{"compound": "Pca2_1 ZrO2 (111) slab in vacuum (5 cation layers)", "system": "polar c axis, 1 O²⁻ moved from the negative face to the positive face per 1×2 surface supercell of 92 Å²", "method": "r²SCAN+rVV10", "remark": "not checked against measurements", "surface stress along the cell's 7.17 Å edge (positive if tensile) [N/m]": 3.94, "surface stress perpendicular to the cell's 7.17 Å edge (positive if tensile) [N/m]": 2.71, "magnitude of the shear surface stress along the cell's 7.17 Å edge [N/m]": 0.10}